Calculated properties

InAlTe2 (space group P-6m2, no. 187) / rSCAN / direction-averaged hole mass mh (harmonic mean) 0.309 m0
HCdOCl(11-20) (space group P6_3mc, no. 186), 9.1 Å film / DFT (r2SCAN) / ionization potential 7.30 eV